With PBE0, we obtain for BaSb2O6 (barium metaantimonate) (space group P-31m) a calculated band gap of 5.2 eV. Calculations on Mo2O3S3 (space group C2/m) with GGA-PBEsol yield an energy of formation of -1.0 eV/atom. Calculations on ZrSiC2 (space group P3m1) with HSEsol yield a calculated smallest direct gap of 1.263 eV. With GGA-PBE, we obtain for tin germanide (SnGe) (space group F-43m) (remark: doubtful) a density of states within about 0.2 eV of the Fermi level of 0.040 states/eV per atom. With GGA-PBE, we obtain for a nanosheet of MoSSe (uniaxial strain εyy = +1%, y in-plane and ⊥ shortest lattice vector) (remark: doubtful) an electron affinity of 4.3 eV. With GGA-PBE, we obtain for Rb4PdPtC4 (space group C2/m) (remark: doubtful) a mean electron mass of 0.35 m_e. With GFN1-xTB (tight binding), we obtain for SnSiGe2 (space group P3m1) ((0001) biaxial strain, ε = +1.6%) a volume of 26 Å³/atom. With SevenNet-l3i5 (machine-learned potential), we obtain for rock-salt zirconium(III) nitride (ε = -2.4% along [110], all other strain components zero) an energy relative to the unstrained cell of 9.166 meV/atom and a uniaxial stress, positive in tension of -10.25 GPa.